DFT results

ordered Ti2Mo0.5W0.5Cr3 (No. 139)
functional: vdW-DF-cx
remark: doubtful: it includes the strain energy of another functional's geometry
E_mix (ref. Ti2WCr3 and Ti2MoCr3, both P4/mmm): -8.983 meV/atom